Computed values

When one B atom on free-standing pristine hexagonal bilayer SiO2 (at its deepest site) is calculated with r²SCAN+rVV10, the out-of-plane distance from the sheet's midplane is 0.00 Å, the net Bader charge of boron is 0.01 e, the magnetic moment in the PAW sphere of B is 0.42 μB, the nearest-neighbor distance from guest B to sheet O is 2.98 Å, the nearest-neighbor distance from guest B to sheet Si is 3.42 Å and the largest shift in position of a sheet atom is 0.05 Å.
When a silicon monovacancy near the interface of HfO2 with the (001) face of silicon (Si region, 3.1 Å from its upper (001) boundary with HfO2 (interface no. 1), 4 Si in the site's first coordination shell) is calculated with HSE06 (remark: one site in one model; includes a wider rearrangement of the stack; this method missed its lab check), the thermodynamic charge-state transition energy (0/-2) from the top of the silicon valence band is 1.08 eV, the E_CBM(Si) − ε(0/-2) is 0.04 eV, the 0/-2 CTL referenced to the VBM of amorphous HfO2 is 3.29 eV and the (0/-2) charge transition level below the CBM of amorphous HfO2 is 2.26 eV.
We ran r²SCAN+rVV10//rev-vdW-DF2 on the reaction Sc(MeCp)3* + H* → Sc(MeCp)2* + MeCpH* on Al/Sc-terminated Al3Sc(111) (MeCpH: 1-methylcyclopentadiene) (remark: this method puts whole depositions too far uphill) and found that its ΔE_rxn (species adsorbed separately) is 0.02 eV.
We ran HSE06 on an oxygen vacancy (VO) in rutile TiO2 (charge 0, spin 1, about C1 symmetry, nucleus: Ti with 6 O at 1.98 to 2.05 Å, 5.45 Å from the atom with the most spin) (remark: hardly checked against measurements for such a metal; the orbital term is left out, and may be large) and found that its dipolar hyperfine constant T for ⁴⁷Ti (A∥ = a_iso + 2T) is 6.41 MHz.
When the reaction O-Zr(C5H5)(NMe2)2* + O3 → O-Zr(NMe2)2(C5H5O3)* (oxidant's insertion; following O-H* + ZrCp(NMe2)3 → O-Zr(C5H5)(NMe2)2* + HNMe2; the grafted Zr is bonded to two O of the surface) on hydroxylated monoclinic ZrO2(-111), with 4.5 bridging OH per nm² (1.33 nm² cell) is calculated with rev-vdW-DF2//r²SCAN+rVV10 (remark: not checked against measurements; an electron probably moves on adsorption; the surface has already gained unpaired spins), the E_ads before reaction (negative = bound) is -1.12 eV.
We ran optB88-vdW//rev-vdW-DF2 on CCC adsorbed on Al/Ir-terminated IrAl(110) (remark: the same calculation in rev-vdW-DF2 missed its lab check) and found that its formation energy w.r.t. CH4(g) + H2(g) is 6.17 eV.
We ran PBEsol (partly with r²SCAN force constants) + T-matrix and Boltzmann transport on chromium on the boron site (CrB) in zinc-blende BP (charge state 0, 3 unpaired spins) (remark: the same calculation in r2SCAN missed its lab check; leaves out scattering by the defect's spin or reorientation; rough, as it's largely extrapolated to long waves; rough, as its electronic state depends on the k-points; sensitive to a small gap between the defect's levels) and found that its lattice thermal conductivity (LTC) with 1 × 10^21 defects/cm^3 at T = 300 K is 19.2 W/m-K.
We ran PBEsol on the W impurity on the (111) surface of Cu (No. 225) (unreconstructed stepped (332) surface, 11.7 Å wide terraces, close-packed B steps with triangular microfacets, one step-edge Cu replaced by W every 7.6 Å along the edge) and found that its magnetic moment on the W atom is 0.9 μ_B.